Relaxed structures from a DFT study of MoH2(EtCp)2 adsorbed on Mo(110) precovered with 9.1 NH per nm²

They can include metastable forms and reference structures, such as a clean host or a free molecule. Learned potentials proposed many of the starting structures, and made any amorphous part.

A slab (C14H36Mo101N16), relaxed in rev-vdW-DF2 with the first 50 atoms held:
167
Lattice="13.6343 0 0 -4.5448 12.8545 0 0 0 27.5" pbc="T T F"
Mo 0 0 6
Mo 2.727 0 6
Mo 5.454 0 6
Mo 8.181 0 6
Mo 10.907 0 6
Mo -0.909 2.571 6
Mo 1.818 2.571 6
Mo 4.545 2.571 6
Mo 7.272 2.571 6
Mo 9.998 2.571 6
Mo -1.818 5.142 6
Mo 0.909 5.142 6
Mo 3.636 5.142 6
Mo 6.363 5.142 6
Mo 9.089 5.142 6
Mo -2.727 7.713 6
Mo 0 7.713 6
Mo 2.727 7.713 6
Mo 5.454 7.713 6
Mo 8.181 7.713 6
Mo -3.636 10.284 6
Mo -0.909 10.284 6
Mo 1.818 10.284 6
Mo 4.545 10.284 6
Mo 7.272 10.284 6
Mo 0.909 1.286 8.226
Mo 3.636 1.286 8.226
Mo 6.363 1.286 8.226
Mo 9.089 1.286 8.226
Mo 11.816 1.286 8.226
Mo 0 3.856 8.226
Mo 2.727 3.856 8.226
Mo 5.454 3.856 8.226
Mo 8.181 3.856 8.226
Mo 10.907 3.856 8.226
Mo -0.909 6.427 8.226
Mo 1.818 6.427 8.226
Mo 4.545 6.427 8.226
Mo 7.272 6.427 8.226
Mo 9.999 6.427 8.226
Mo -1.818 8.998 8.226
Mo 0.909 8.998 8.226
Mo 3.636 8.998 8.226
Mo 6.363 8.998 8.226
Mo 9.089 8.998 8.226
Mo -2.727 11.569 8.226
Mo 0 11.569 8.226
Mo 2.727 11.569 8.226
Mo 5.454 11.569 8.226
Mo 8.181 11.569 8.226
Mo 12.647 2.55 10.445
Mo 1.727 2.57 10.43
Mo 4.454 2.559 10.441
Mo 7.192 2.569 10.446
Mo 9.908 2.574 10.432
Mo 6.351 5.153 10.444
Mo -2.663 7.74 10.423
Mo 0.063 7.739 10.447
Mo 5.511 7.713 10.446
Mo -0.865 10.274 10.446
Mo 7.282 10.275 10.439
Mo 6.343 12.846 10.432
Mo 9.085 12.836 10.427
Mo 8.144 0.001 10.45
Mo 9.063 5.147 10.451
Mo 0.894 5.17 10.456
Mo 3.615 5.183 10.479
Mo 11.806 5.159 10.457
Mo 2.775 7.74 10.486
Mo 8.24 7.726 10.458
Mo -3.596 10.3 10.473
Mo 1.83 10.287 10.493
Mo 4.558 10.303 10.454
Mo -1.838 12.831 10.464
Mo 0.896 12.84 10.454
Mo -0.57 6.423 12.639
Mo 10.34 6.438 12.643
Mo 5.534 11.638 12.6
Mo 6.228 1.348 12.736
Mo 3.512 1.377 12.685
Mo 11.72 1.367 12.668
Mo -0.45 3.824 12.676
Mo 2.241 3.835 12.671
Mo 7.728 3.847 12.699
Mo 10.428 3.821 12.691
Mo 5.015 3.858 12.661
Mo 4.837 6.482 12.687
Mo 7.552 6.499 12.7
Mo 9.142 8.927 12.659
Mo -1.786 8.972 12.749
Mo 3.83 9.072 12.728
Mo 6.427 9.091 12.729
Mo -2.647 11.518 12.685
Mo 8.251 11.607 12.664
Mo 0.055 11.664 12.698
Mo 0.814 1.255 12.768
Mo 8.979 1.307 12.755
Mo 2.156 6.572 12.789
Mo 0.954 9.057 12.776
Mo 2.812 11.618 12.753
N 3.571 5.081 13.702
N 11.76 5.146 13.719
N 0.854 5.152 13.718
N 9.026 5.182 13.747
N 6.278 5.176 13.76
N 10.436 8.033 13.944
N 6.856 10.784 13.931
N -0.554 2.216 13.974
N 2.187 2.225 13.996
N 7.626 2.247 14.008
N 10.387 2.2 13.994
N 4.878 2.268 13.968
N 7.716 8.118 13.999
N -3.996 12.403 13.991
N 1.463 12.549 13.964
N 4.3 12.499 13.969
H -0.686 8.354 14.205
H -1.163 11.723 14.162
H 3.602 5.051 14.734
C 3.325 7.751 14.735
C 1.838 7.876 14.748
C 2.86 10.037 14.698
H 0.824 5.131 14.751
H 6.282 5.162 14.791
H 9.05 5.184 14.778
H 11.778 5.174 14.751
C 1.543 9.345 14.832
C 3.934 9.066 14.927
Mo -0.74 10.065 14.948
H -0.655 2.23 14.997
H 7.58 2.207 15.033
H 10.396 2.166 15.021
H 2.215 2.26 15.023
H 4.808 2.273 14.993
H 10.413 8.014 14.965
H 7.863 8.18 15.014
H 6.927 10.741 14.952
H -4.069 12.463 15.014
H 4.327 12.505 14.997
H 1.383 12.586 14.987
H 3.825 6.91 15.224
H 2.971 11.008 15.188
H 1.217 7.21 15.362
H 9.938 10.225 15.708
H 1.024 9.692 15.778
H 5.803 8.566 15.867
H 5.376 10.288 15.931
C 4.964 9.269 16.009
H -2.187 12.441 16.126
C -2.726 10.256 16.199
C -1.925 11.425 16.414
H -2.324 8.108 16.737
C -2.002 9.149 16.723
C -0.72 11.033 17.064
C -0.762 9.602 17.261
C 4.359 9.09 17.41
H 0.073 11.699 17.401
H 3.933 8.083 17.535
H 3.551 9.819 17.581
H 0.135 7.727 17.749
H 1.246 9.094 17.833
C 0.211 8.784 18.056
H 5.118 9.24 18.192
C -0.034 8.907 19.567
H -1.047 8.566 19.829
H 0.06 9.953 19.894
H 0.69 8.305 20.134

A slab (C14H36Mo101N16), relaxed in rev-vdW-DF2 with the first 50 atoms held:
167
Lattice="13.6343 0 0 -4.5448 12.8545 0 0 0 27.5" pbc="T T F"
Mo 0 0 6
Mo 2.727 0 6
Mo 5.454 0 6
Mo 8.181 0 6
Mo 10.907 0 6
Mo -0.909 2.571 6
Mo 1.818 2.571 6
Mo 4.545 2.571 6
Mo 7.272 2.571 6
Mo 9.998 2.571 6
Mo -1.818 5.142 6
Mo 0.909 5.142 6
Mo 3.636 5.142 6
Mo 6.363 5.142 6
Mo 9.089 5.142 6
Mo -2.727 7.713 6
Mo 0 7.713 6
Mo 2.727 7.713 6
Mo 5.454 7.713 6
Mo 8.181 7.713 6
Mo -3.636 10.284 6
Mo -0.909 10.284 6
Mo 1.818 10.284 6
Mo 4.545 10.284 6
Mo 7.272 10.284 6
Mo 0.909 1.286 8.226
Mo 3.636 1.286 8.226
Mo 6.363 1.286 8.226
Mo 9.089 1.286 8.226
Mo 11.816 1.286 8.226
Mo 0 3.856 8.226
Mo 2.727 3.856 8.226
Mo 5.454 3.856 8.226
Mo 8.181 3.856 8.226
Mo 10.907 3.856 8.226
Mo -0.909 6.427 8.226
Mo 1.818 6.427 8.226
Mo 4.545 6.427 8.226
Mo 7.272 6.427 8.226
Mo 9.999 6.427 8.226
Mo -1.818 8.998 8.226
Mo 0.909 8.998 8.226
Mo 3.636 8.998 8.226
Mo 6.363 8.998 8.226
Mo 9.089 8.998 8.226
Mo -2.727 11.569 8.226
Mo 0 11.569 8.226
Mo 2.727 11.569 8.226
Mo 5.454 11.569 8.226
Mo 8.181 11.569 8.226
Mo 8.228 0.016 10.434
Mo 10.971 0.041 10.44
Mo 7.299 2.555 10.444
Mo 10.019 2.588 10.428
Mo 6.321 5.148 10.39
Mo -0.092 7.711 10.447
Mo 2.628 7.705 10.445
Mo 5.349 7.705 10.439
Mo 8.093 7.692 10.425
Mo 10.819 7.709 10.447
Mo 1.792 10.29 10.446
Mo 7.252 10.314 10.448
Mo -4.46 12.849 10.439
Mo 2.788 0.021 10.511
Mo 5.52 0.017 10.485
Mo -0.889 2.575 10.455
Mo 1.851 2.551 10.46
Mo 4.578 2.575 10.461
Mo 0.876 5.12 10.472
Mo 3.59 5.129 10.462
Mo 9.068 5.123 10.454
Mo 11.791 5.141 10.46
Mo -0.94 10.338 10.502
Mo 4.512 10.318 10.464
Mo 9.981 10.313 10.45
Mo 11.978 1.282 12.6
Mo 5.574 3.963 12.584
Mo 8.189 3.993 12.61
Mo 8.626 8.985 12.624
Mo 5.801 11.592 12.63
Mo 6.513 1.316 12.728
Mo 0.917 1.39 12.696
Mo 9.242 1.353 12.687
Mo 0.1 3.93 12.702
Mo 2.81 3.895 12.704
Mo 4.428 6.476 12.73
Mo 7.134 6.524 12.677
Mo -2.29 8.993 12.694
Mo 0.449 8.969 12.685
Mo 3.168 8.992 12.688
Mo 5.868 8.982 12.676
Mo 0.311 11.593 12.705
Mo 8.503 11.611 12.669
Mo 3.041 11.66 12.706
Mo 3.795 1.322 12.757
Mo 10.962 3.874 12.762
Mo -1.088 6.456 12.765
Mo 1.678 6.484 12.758
Mo 9.836 6.47 12.756
Mo -2.384 11.701 12.947
N 9.904 10.238 13.72
N 1.759 10.301 13.75
N 4.487 10.329 13.73
N 7.208 10.274 13.683
H 6.679 3.034 13.839
N -0.956 10.241 13.78
N 7.933 0.407 13.992
N 10.672 2.138 13.959
N -1.249 4.744 13.998
N 1.489 4.795 13.962
N 9.55 4.766 13.97
N -2.416 7.401 14.01
N 0.32 7.387 13.999
N 3.075 7.381 14.014
N 5.809 7.372 13.989
N 8.481 7.411 13.966
N 4.218 4.584 14.062
H 5.429 1.181 14.324
H 9.81 10.163 14.743
H 7.231 10.257 14.713
C 3.067 1.567 14.837
H 4.037 5.29 14.789
H -0.867 10.195 14.809
H 1.77 10.267 14.78
H 4.533 10.337 14.761
C 3.171 0.084 14.854
C 1.601 1.842 14.896
H 7.981 0.386 15.015
H 10.668 2.181 14.986
Mo 5.082 2.845 14.99
H -1.247 4.803 15.024
H 9.516 4.801 14.996
H 1.452 4.864 14.989
H -2.442 7.409 15.037
H 0.279 7.392 15.026
H 3.041 7.411 15.043
H 5.819 7.402 15.016
H 8.39 7.457 14.988
C -2.687 12.381 15.11
C 0.904 0.636 15.17
H 7.266 12.304 15.231
H 1.228 2.795 15.269
H -0.479 12.456 15.252
H -2.814 11.492 15.736
H 3.506 2.053 15.779
H 7.356 4.677 15.791
H 12.78 1.619 15.859
H 1.613 12.35 15.882
C 13.345 0.702 16.096
H 7.737 2.027 16.084
C 7.845 12.375 16.166
C 6.669 3.984 16.27
H 8.381 11.425 16.327
C 6.842 2.563 16.388
C 5.41 4.314 16.834
H 4.966 5.308 16.865
C 1.79 12.395 16.968
H 7.135 12.5 16.999
H 0.142 0.86 17.107
C 5.685 2.012 17.053
H 2.866 12.573 17.127
C 4.804 3.125 17.314
H 1.556 11.41 17.402
H 4.42 0.366 17.548
C 5.489 0.632 17.618
H 3.844 3.065 17.825
H 5.718 0.665 18.701

A slab (C14H36Mo101N16), relaxed in rev-vdW-DF2 with the first 50 atoms held:
167
Lattice="13.6343 0 0 -4.5448 12.8545 0 0 0 27.5" pbc="T T F"
Mo 0 0 6
Mo 2.727 0 6
Mo 5.454 0 6
Mo 8.181 0 6
Mo 10.907 0 6
Mo -0.909 2.571 6
Mo 1.818 2.571 6
Mo 4.545 2.571 6
Mo 7.272 2.571 6
Mo 9.998 2.571 6
Mo -1.818 5.142 6
Mo 0.909 5.142 6
Mo 3.636 5.142 6
Mo 6.363 5.142 6
Mo 9.089 5.142 6
Mo -2.727 7.713 6
Mo 0 7.713 6
Mo 2.727 7.713 6
Mo 5.454 7.713 6
Mo 8.181 7.713 6
Mo -3.636 10.284 6
Mo -0.909 10.284 6
Mo 1.818 10.284 6
Mo 4.545 10.284 6
Mo 7.272 10.284 6
Mo 0.909 1.286 8.226
Mo 3.636 1.286 8.226
Mo 6.363 1.286 8.226
Mo 9.089 1.286 8.226
Mo 11.816 1.286 8.226
Mo 0 3.856 8.226
Mo 2.727 3.856 8.226
Mo 5.454 3.856 8.226
Mo 8.181 3.856 8.226
Mo 10.907 3.856 8.226
Mo -0.909 6.427 8.226
Mo 1.818 6.427 8.226
Mo 4.545 6.427 8.226
Mo 7.272 6.427 8.226
Mo 9.999 6.427 8.226
Mo -1.818 8.998 8.226
Mo 0.909 8.998 8.226
Mo 3.636 8.998 8.226
Mo 6.363 8.998 8.226
Mo 9.089 8.998 8.226
Mo -2.727 11.569 8.226
Mo 0 11.569 8.226
Mo 2.727 11.569 8.226
Mo 5.454 11.569 8.226
Mo 8.181 11.569 8.226
Mo 4.496 2.568 10.405
Mo 6.375 5.12 10.419
Mo 9.107 5.111 10.433
Mo -2.632 7.738 10.388
Mo 8.265 7.729 10.427
Mo -0.87 10.302 10.437
Mo 3.614 12.845 10.447
Mo -1.834 12.853 10.39
Mo 0.92 12.85 10.42
Mo 13.622 0.009 10.48
Mo 1.778 2.587 10.45
Mo 7.23 2.552 10.473
Mo 9.963 2.574 10.508
Mo 12.686 2.568 10.482
Mo -1.751 5.13 10.46
Mo 0.957 5.097 10.464
Mo 3.64 5.132 10.48
Mo 0.088 7.672 10.459
Mo 2.772 7.689 10.465
Mo 5.508 7.681 10.494
Mo -3.602 10.291 10.467
Mo 1.847 10.267 10.454
Mo 4.566 10.274 10.46
Mo 7.296 10.273 10.469
Mo 6.336 12.849 10.463
Mo 3.518 1.189 12.499
Mo 4.843 6.425 12.633
Mo 7.694 6.494 12.635
Mo 10.423 6.503 12.576
Mo 0.866 1.152 12.675
Mo 11.725 1.159 12.729
Mo 6.167 1.32 12.723
Mo 5.281 3.723 12.677
Mo 7.922 3.875 12.715
Mo -0.623 6.34 12.655
Mo -1.57 8.923 12.685
Mo 1.043 9.037 12.675
Mo 3.791 8.993 12.738
Mo -2.754 11.437 12.665
Mo -0.082 11.53 12.652
Mo 2.7 11.582 12.732
Mo 8.93 1.234 12.764
Mo -0.185 3.687 12.771
Mo 2.666 3.813 12.75
Mo 10.564 3.818 12.803
Mo 1.989 6.467 12.808
Mo 9.311 8.911 12.767
Mo 6.549 8.954 12.773
Mo 5.469 11.514 12.76
Mo 8.201 11.467 12.77
N 6.353 5.255 13.7
N 9.178 5.33 13.705
N 11.932 2.876 13.938
N -1.404 10.597 13.932
N 1.25 10.699 13.932
N 10.277 0.334 13.984
N 13.119 0.315 13.976
N 7.444 0.376 13.98
N 9.11 2.816 14.026
N 5.097 8.009 13.963
N 7.895 8.027 14.017
N 10.765 7.957 13.996
N 2.313 8.132 13.964
N 4.015 10.649 13.98
N 6.782 10.604 14.019
N 9.551 10.569 13.993
H 0.564 3.14 14.393
H 2.63 5.725 14.472
C 4.333 1.267 14.664
C 2.905 1.689 14.655
C 5.199 2.486 14.739
C 4.236 3.649 14.679
H 6.345 5.303 14.73
H 9.133 5.329 14.734
H 12.007 2.7 14.947
C 2.853 3.172 14.865
Mo 1.1 4.824 14.867
H 7.54 0.276 14.997
H 10.327 0.302 15.01
H 13.15 0.264 15.002
H 9.207 2.794 15.049
H 10.719 7.942 15.023
H 5.151 7.976 14.989
H 7.915 8.007 15.044
H 2.409 8.172 14.983
H -1.374 10.537 14.957
H 1.277 10.614 14.955
H 4.07 10.618 15.005
H 6.838 10.573 15.044
H 9.662 10.552 15.013
H 4.623 0.364 15.211
H 2.164 1.052 15.156
H 4.504 4.559 15.228
H -0.659 7.36 15.216
H 11.781 4.938 15.502
H 6.983 1.838 15.813
H 2.361 3.483 15.832
H 6.731 3.57 15.801
C -0.274 6.508 15.778
C 6.2 2.606 15.885
C -0.903 5.231 15.942
C 0.919 6.499 16.553
H 1.625 7.322 16.636
C -0.076 4.447 16.813
H 3.815 5.703 17.122
H -0.286 3.438 17.167
C 1.056 5.239 17.201
C 5.53 2.509 17.263
H 5.036 1.534 17.395
H 4.766 3.289 17.39
H 6.271 2.624 18.07
H 2.379 3.792 18.066
C 3.377 5.719 18.132
C 2.116 4.856 18.196
H 3.155 6.767 18.386
H 4.134 5.36 18.842
H 1.678 4.929 19.209

A slab (C14H36Mo101N16), relaxed in rev-vdW-DF2 with the first 50 atoms held:
167
Lattice="13.6343 0 0 -4.5448 12.8545 0 0 0 27.5" pbc="T T F"
Mo 0 0 6
Mo 2.727 0 6
Mo 5.454 0 6
Mo 8.181 0 6
Mo 10.907 0 6
Mo -0.909 2.571 6
Mo 1.818 2.571 6
Mo 4.545 2.571 6
Mo 7.272 2.571 6
Mo 9.998 2.571 6
Mo -1.818 5.142 6
Mo 0.909 5.142 6
Mo 3.636 5.142 6
Mo 6.363 5.142 6
Mo 9.089 5.142 6
Mo -2.727 7.713 6
Mo 0 7.713 6
Mo 2.727 7.713 6
Mo 5.454 7.713 6
Mo 8.181 7.713 6
Mo -3.636 10.284 6
Mo -0.909 10.284 6
Mo 1.818 10.284 6
Mo 4.545 10.284 6
Mo 7.272 10.284 6
Mo 0.909 1.286 8.226
Mo 3.636 1.286 8.226
Mo 6.363 1.286 8.226
Mo 9.089 1.286 8.226
Mo 11.816 1.286 8.226
Mo 0 3.856 8.226
Mo 2.727 3.856 8.226
Mo 5.454 3.856 8.226
Mo 8.181 3.856 8.226
Mo 10.907 3.856 8.226
Mo -0.909 6.427 8.226
Mo 1.818 6.427 8.226
Mo 4.545 6.427 8.226
Mo 7.272 6.427 8.226
Mo 9.999 6.427 8.226
Mo -1.818 8.998 8.226
Mo 0.909 8.998 8.226
Mo 3.636 8.998 8.226
Mo 6.363 8.998 8.226
Mo 9.089 8.998 8.226
Mo -2.727 11.569 8.226
Mo 0 11.569 8.226
Mo 2.727 11.569 8.226
Mo 5.454 11.569 8.226
Mo 8.181 11.569 8.226
Mo 5.463 0.015 10.437
Mo 8.178 0.019 10.45
Mo 4.534 2.568 10.432
Mo 7.223 2.574 10.444
Mo 12.696 2.584 10.444
Mo 0.838 5.146 10.438
Mo 3.55 5.13 10.438
Mo 6.266 5.132 10.396
Mo 8.993 5.12 10.433
Mo 11.739 5.136 10.42
Mo 2.729 7.734 10.428
Mo 5.407 7.707 10.42
Mo 1.879 10.29 10.448
Mo 4.617 10.301 10.433
Mo -1.782 12.848 10.428
Mo 0.029 0.023 10.451
Mo 10.902 0.013 10.501
Mo 1.807 2.589 10.451
Mo 9.966 2.576 10.451
Mo 0 7.736 10.496
Mo 8.117 7.729 10.48
Mo 10.873 7.731 10.466
Mo -3.595 10.261 10.519
Mo -0.856 10.265 10.528
Mo 7.315 10.309 10.47
Mo -1.292 6.318 12.643
Mo 4.225 6.441 12.617
Mo 9.605 6.403 12.633
Mo 6.856 6.492 12.578
Mo 2.833 11.592 12.586
Mo 0.867 1.264 12.656
Mo 3.604 1.253 12.681
Mo 6.282 1.322 12.724
Mo 8.972 1.438 12.726
Mo 11.775 1.422 12.741
Mo 2.707 3.8 12.672
Mo 5.35 3.967 12.652
Mo 7.944 4.014 12.669
Mo 1.539 6.285 12.667
Mo 1.315 8.954 12.731
Mo 4.036 9.124 12.665
Mo 0.151 11.543 12.719
Mo -2.59 11.619 12.725
Mo 8.252 11.685 12.733
Mo -0.104 3.828 12.757
Mo 10.7 3.932 12.755
Mo 6.837 9.2 12.776
Mo 5.493 11.819 12.754
Mo -1.33 9.005 12.957
Mo 9.575 9.086 12.968
N 0.091 7.457 13.717
N 8.216 7.617 13.673
N 2.808 7.701 13.706
N 5.488 7.813 13.659
N -2.661 7.523 13.76
N -3.903 12.536 13.945
N -0.364 2.188 13.991
N 10.419 2.293 13.967
N 1.365 4.701 13.971
N -1.474 4.765 13.992
N 9.292 4.852 13.991
N -1.149 12.499 13.951
N 6.944 12.6 13.972
H 3.063 2.423 14.099
N 0.131 10.01 14.068
N -2.661 10.095 14.094
N 8.16 10.146 14.074
H 6.27 3.781 14.314
C 1.815 12.48 14.497
C 8.657 0.2 14.696
C 7.846 1.467 14.685
H 0.124 7.481 14.747
H 8.117 7.631 14.699
H 2.877 7.691 14.738
H 5.456 7.757 14.688
H 10.959 7.47 14.79
C 3.17 11.903 14.753
C 6.398 1.098 14.86
Mo 4.748 2.815 14.861
H -0.406 2.139 15.016
H 10.369 2.287 14.995
H -1.51 4.776 15.019
H 1.279 4.758 14.991
H 9.278 4.88 15.018
H 0.986 11.943 14.969
H -1.224 12.517 14.975
H -3.954 12.576 14.971
H 6.96 12.672 14.997
H 0.088 10.089 15.096
H -2.686 10.273 15.107
H 8.104 10.309 15.089
H 8.183 2.338 15.261
H 5.171 10.009 15.27
H 9.53 0.177 15.355
H 6.595 5.899 15.464
H 2.606 10.036 15.641
H 6.026 1.221 15.889
C 3.27 10.887 15.879
H 2.005 3.288 15.968
H 3.683 5.432 16.005
C 4.678 10.38 16.187
C 3.031 3.302 16.322
C 3.915 4.43 16.36
C 6.505 6.123 16.539
H 5.315 11.181 16.595
H 5.641 6.791 16.683
H 2.856 11.351 16.8
C 3.708 2.178 16.892
H 7.404 6.671 16.863
H 4.653 9.568 16.93
C 5.145 4.004 16.953
H 3.29 1.187 17.051
H 7.248 4.211 17.226
C 5.005 2.629 17.278
C 6.341 4.832 17.33
H 5.777 2.031 17.761
H 6.259 5.069 18.408

A slab (C14H36Mo101N16), relaxed in rev-vdW-DF2 with the first 50 atoms held:
167
Lattice="13.6343 0 0 -4.5448 12.8545 0 0 0 27.5" pbc="T T F"
Mo 0 0 6
Mo 2.727 0 6
Mo 5.454 0 6
Mo 8.181 0 6
Mo 10.907 0 6
Mo -0.909 2.571 6
Mo 1.818 2.571 6
Mo 4.545 2.571 6
Mo 7.272 2.571 6
Mo 9.998 2.571 6
Mo -1.818 5.142 6
Mo 0.909 5.142 6
Mo 3.636 5.142 6
Mo 6.363 5.142 6
Mo 9.089 5.142 6
Mo -2.727 7.713 6
Mo 0 7.713 6
Mo 2.727 7.713 6
Mo 5.454 7.713 6
Mo 8.181 7.713 6
Mo -3.636 10.284 6
Mo -0.909 10.284 6
Mo 1.818 10.284 6
Mo 4.545 10.284 6
Mo 7.272 10.284 6
Mo 0.909 1.286 8.226
Mo 3.636 1.286 8.226
Mo 6.363 1.286 8.226
Mo 9.089 1.286 8.226
Mo 11.816 1.286 8.226
Mo 0 3.856 8.226
Mo 2.727 3.856 8.226
Mo 5.454 3.856 8.226
Mo 8.181 3.856 8.226
Mo 10.907 3.856 8.226
Mo -0.909 6.427 8.226
Mo 1.818 6.427 8.226
Mo 4.545 6.427 8.226
Mo 7.272 6.427 8.226
Mo 9.999 6.427 8.226
Mo -1.818 8.998 8.226
Mo 0.909 8.998 8.226
Mo 3.636 8.998 8.226
Mo 6.363 8.998 8.226
Mo 9.089 8.998 8.226
Mo -2.727 11.569 8.226
Mo 0 11.569 8.226
Mo 2.727 11.569 8.226
Mo 5.454 11.569 8.226
Mo 8.181 11.569 8.226
Mo 5.45 0.009 10.444
Mo 2.73 0.074 10.443
Mo 10.024 2.475 10.44
Mo -0.874 2.56 10.449
Mo 4.538 2.585 10.449
Mo 1.784 2.664 10.439
Mo 9.118 5.046 10.434
Mo 8.211 7.623 10.437
Mo 2.723 7.735 10.435
Mo 7.304 10.198 10.447
Mo -0.918 10.334 10.427
Mo 1.817 10.306 10.4
Mo 6.391 12.76 10.441
Mo 7.275 2.534 10.452
Mo -1.764 5.108 10.47
Mo 6.353 5.107 10.457
Mo 0.907 5.222 10.524
Mo 3.616 5.166 10.451
Mo -2.675 7.693 10.472
Mo 5.447 7.681 10.468
Mo 0.005 7.77 10.479
Mo -3.586 10.274 10.469
Mo 4.552 10.251 10.466
Mo 3.639 12.825 10.462
Mo -4.503 12.853 10.458
Mo 3.571 1.428 12.576
Mo 0.925 9.226 12.581
Mo 0.054 11.728 12.634
Mo 11.964 0.816 12.676
Mo 6.383 1.387 12.739
Mo 0.861 1.591 12.686
Mo 11.073 3.386 12.678
Mo 2.806 3.887 12.693
Mo 5.507 3.975 12.671
Mo 10.127 5.959 12.652
Mo 7.391 6.289 12.742
Mo 1.821 6.532 12.72
Mo 4.567 6.539 12.725
Mo -0.991 6.752 12.749
Mo 9.25 8.567 12.663
Mo 3.678 9.132 12.712
Mo -1.792 9.312 12.737
Mo 8.34 11.105 12.701
Mo 2.79 11.674 12.67
Mo -2.772 11.868 12.666
Mo 9.207 1.135 12.757
Mo 8.286 3.691 12.755
Mo 6.472 8.843 12.759
Mo 5.574 11.416 12.76
Mo 0 4.196 12.86
N 11.783 5.065 13.736
N 10.867 7.655 13.696
N -4.47 12.786 13.73
N 12.736 2.481 13.754
N -3.545 10.222 13.758
N 4.835 0.484 13.906
N 10.526 0.179 14.009
N 7.667 0.394 13.969
N 9.61 2.753 14
N 6.718 2.998 13.988
N 8.693 5.319 13.991
N 5.854 5.557 13.955
N 7.808 7.9 13.994
N 4.939 8.15 13.986
H 2.144 8.397 13.954
N 6.895 10.463 14.013
N 4.025 10.722 13.978
C 2.935 5.62 14.658
H -0.727 6.985 14.681
H 10.866 7.671 14.725
H 12.663 2.443 14.781
H 11.727 5.091 14.765
C 1.51 5.983 14.848
H -3.598 10.237 14.789
H -4.493 12.795 14.761
H 4.936 0.479 14.927
Mo 0.571 8.127 14.932
H 10.543 0.133 15.036
H 7.746 0.328 14.99
H 9.631 2.731 15.027
H 6.78 3.022 15.013
C 3.065 4.178 14.951
C 0.776 4.686 15.025
H 8.715 5.302 15.018
H 5.951 5.511 14.977
H 7.826 7.872 15.022
H 5.004 8.15 15.011
H 6.896 10.424 15.041
H 4.08 10.73 15.003
H 3.699 6.295 15.056
C 1.773 3.661 15.234
H 2.882 0.949 15.347
H 3.987 3.725 15.319
H -1.166 10.694 15.454
H 1.516 10.922 15.527
H 0.608 1.902 15.692
H -0.125 4.668 15.653
H 1.429 6.663 15.782
C -0.485 10.013 15.961
C 0.936 10.135 16.007
C 1.489 2.443 16.075
C 2.626 1.454 16.292
H 3.579 9.204 16.466
H 3.531 1.949 16.677
C -0.844 8.85 16.696
H -1.854 8.471 16.842
C 1.477 9.058 16.8
H 2.331 0.683 17.021
H 1.165 2.846 17.056
C 0.346 8.27 17.224
C 2.891 8.922 17.282
H 3.101 7.863 17.509
H 0.395 7.38 17.85
H 3.003 10.85 18.298
C 3.177 9.786 18.519
H 4.219 9.671 18.852
H 2.517 9.507 19.354
